{"formula": "Cr solute at the (11-21)[1-100] symmetrical tilt grain boundary in hcp Ru", "case": "solute on the Ru site 3.2 Å away from the interface plane, boundary area of 0.84 nm² per solute atom", "xc": "DFT-r2SCAN", "remark": "this method missed its lab check", "segregation energy from a substitutional site in bulk Ru (negative if bound) [eV]": -0.06}